Calculated properties

1. SbBN$_{2}$ in R3m: MACE-MPA-0 (machine-learned potential) cell volume per atom 10.8 Å³/atom